First-principles data

Q: What does derived from DFT (r2SCAN) give for TaCsS4 (P2_1, No. 4)?
A: The band gap of the r2SCAN starting point for G0W0 is 1.61 eV.